Calculated properties

Q: What does rSCAN give for LiBaBi (P-6m2, #187)?
A: The calculated minimum direct band gap is 0.701 eV.

Task: estimate the GW (G0W0 from PBE) result for AlBNP (P3m1, #156).
Answer: calculated minimum direct band gap 2.256 eV